crystal  space group  method  calculated band gap E<sub>g</sub> [eV]
KAlSiS<sub>4</sub>  P422  HSE06  4.6
Sc<sub>4</sub>Rh<sub>7</sub>Si<sub>6</sub>  I4/mmm  r²SCAN  0.0
Be2C  Fm-3m  HSE06  1.9
CsTlSe  C2/m  r²SCAN+rVV10  1.6